Crystal, Symmetry, System, Theory, Remark, Result
amorphous In-Zn-O with In:Zn = 1:2, -, "O atom (bonded to 1 In and 3 Zn; 3.06 Å from the defect) at an O vacancy holding one H (charge +1; as H on metal; the missing O was bonded to 3 In and 2 Zn; nearest metals Zn at 1.9 Å, In at 2.1 Å, In at 2.5 Å, In at 2.7 Å and Zn at 2.7 Å)", HSE06 on r²SCAN geometries, such values missed their lab check; a learned potential made the glass, ¹⁷O quadrupole coupling C_Q (eQV_zz/h) 2.55 MHz
zinc-blende Si0.5Ge0.5, -, "Si vacancy paired with Sb on the Si site, alloy with ordered site occupancy, spin-only moment 0 μ_B at charge state +1, 1 μ_B at charge state 0", HSE06, the same atoms are lower as another defect; the spin is unsure; such values missed their lab check, "luminescence band width at 0 K for capture of an electron by the defect with charge +1 0.10 eV; PL FWHM (0 K, hole capture, initial charge 0) 0.08 eV"
Rh, Fm-3m, "randomly placed Ga atoms on Rh sites, 12.0 per 100 lattice sites", PBEsol, -, minimum interatomic distance r_min for Ga-Ga pairs 2.71 Å; closest Ga···Rh contact 2.57 Å; minimum interatomic distance r_min for Rh-Rh pairs 2.62 Å
bare Cu(100) slab, -, "surface Cu atom (bonded to 8 Cu, and to Si of the adsorbate; level with the adsorbate-free surface's top heavy atom; one of 2 alike) beside reacted Si2H6 (split into 2 × SiH3 (on Cu)), adsorption density 0.99 nm⁻²", PBEsol ΔSCF on r²SCAN+rVV10 geometries, "its lab check passed, but had no case like this; other products may be lower", BE(Cu 2p3/2) relative to the Fermi edge with single-line experimental calibration 932.80 eV; Cu 2p3/2 relative binding energy (substrate line set to zero) -0.01 eV
an N vacancy near the interface of SiO2 on the polar faces of Al0.25Ga0.75N, -, "0.7 Å into the Al0.25Ga0.75N from interface 2, the N face, (000-1), of Al0.25Ga0.75N against SiO2, at a site bonded to 1 Al + 2 Ga + 1 Si", r2SCAN, one site in one model; one charge is only metastable; the defect moves or rebonds away from this site; the same calculation in HSE06 missed its lab check, +1/0 CTL relative to the Al0.25Ga0.75N VBM 2.99 eV; 0/-1 CTL relative to the Al0.25Ga0.75N VBM 3.33 eV
"SiO2 (amorphous, ordinary density, from bond switching)", -, "reaction Si-O + HCl → Si-Cl + H-O of one molecule with one Si-O bond, final state, r(Si–O) = 1.63 Å before reaction, one bond chosen for a low product energy, attacked SiO_4, leaving OSi_2, angle to the bond 130°", r²SCAN+rVV10, the glass is a bond-switching model, Si–O distance for the scissile bond (attacked to departing atom) 2.83 Å; Si(attacked)–Cl(molecule) distance 2.04 Å; distance of the transferred hydrogen atom from the molecule's chlorine atom 2.88 Å; distance of the transferred hydrogen atom from the leaving oxygen atom 0.97 Å
diffusion of C along the fcc Au Σ5 (210)[001] symmetric tilt GB, -, -, RPBE, the same calculation in r2SCAN missed its lab check, ΔE_sub of C relative to the most stable C state there 0.03 eV; E(C_i) − E(most stable C state there) 0.00 eV
4H-carborundum, -, "N on the C site paired with Cl on the C site, 4H polytype, charge -1, spin 1/2, on the hexagonal site of C and the hexagonal site of C, about C1 symmetry, nucleus: Si with 3 C at 1.83 to 1.84 Å and 1 Cl at 2.43 Å, with the most spin", HSE06, the isotropic part lacks core polarization, isotropic part of the ²⁹Si hyperfine tensor -97.3 MHz; anisotropic ²⁹Si hyperfine constant b (A∥ = a + 2b) -40.6 MHz
an O dangling bond (backed by two Hf) near the interface of amorphous HfO2 on monolayer MoS2, -, "1.5 Å into the amorphous HfO2 from interface 2, total charge 0, reaction: O-H + H′2 → O-H′ + HH′", r²SCAN+rVV10, one path at one site in one model; may include a change elsewhere in the stack; not checked against measurements, initial state (IS) energy with the noninteracting neutral passivated defect and H2 gas molecule as the reference 0.06 eV; relative energy of the transition structure (zero: neutral passivated defect alone + gaseous H2) 1.96 eV; FS energy vs. lone neutral passivated center and H2(g) 0.35 eV
Co atom inserted into amorphous Ge2As3Se5, -, "charge state +1, ground-state site in each structural model, averaged over models", r2SCAN, a learned potential made the glass; the guest binds to a flaw of the glass in some cells, Bader charge of Co 0.54 e; total spin moment M_tot 2 μ_B
single O vacancy in the near-interface region of an amorphous SiO2/(-201)-oriented β-Ga2O3 structure, -, "1.0 Å from interface 1 on the β-Ga2O3 side, 3-fold Ga-coordinated site", HSE06, one site in one model, net magnetic moment (spin only) in charge state +2 0.00 μ_B; shortest Ga-Ga distance across the vacancy in charge state +2 3.45 Å
amorphous Ga2O3, -, "O atom (bonded to 3 Ga at 1.87 to 1.91 Å) (the lower in coupling of 2 such), melt-quench model no. 7, without defects", HSE06 on r²SCAN geometries, such values missed their lab check; a learned potential made the glass, ¹⁷O quadrupole coupling C_Q (eQV_zz/h) 6.46 MHz
"Al0.67Sc0.33N in the flat-layer P6_3/mmc-type hexagonal structure (planarity imposed), with Ca on 4.17% and Hf on 4.17% of cation sites", -, "0 GPa, Al28Sc16Hf2Ca2N48 quasirandom supercell, single configuration", PBEsol, not checked against measurements, "energy difference from the wurtzite phase, E − E_wurtzite 26.9 meV per formula unit"
gallium monoarsenide, -, "H interstitial defect paired with N on the As site, charge 0, spin 1/2, about C3v symmetry, nucleus: Ga with 4 As at 2.44 to 2.45 Å, 3.9 Å from the atom with the most spin, mean of 3 alike", DD-PBE0 on HSE06 geometries, the isotropic part lacks core polarization, isotropic hyperfine parameter a(⁶⁹Ga) 127 MHz; axial hyperfine coupling constant b of ⁶⁹Ga (with A∥ = a + 2b) 5.37 MHz
the aqueous equilibrium [Au(C3H3O4)(OH)(H2O)2]⁺ + C3H2O4²⁻ ⇌ [Au(C3H2O4)2]⁻ + 3 H2O, -, "ligand, in any protonation state: malonate", ωB97M-V/SMD//B3LYP-D4 with 12 explicit outer waters, this method missed its lab check; the method's mean absolute error on like measurements is 2.5 log units, log10 of the stability constant at 25 °C 7.4; standard Gibbs free energy change for the reaction at 25 °C -42.2 kJ/mol
gas-phase dissociative electron attachment e⁻ + InMe3(OMe2) → InMe2(OMe2) + CH3⁻, -, -, CCSD(T)//ωB97X-D3(BJ), not checked against measurements, thermodynamic energy threshold E_thr at 0 K 2.78 eV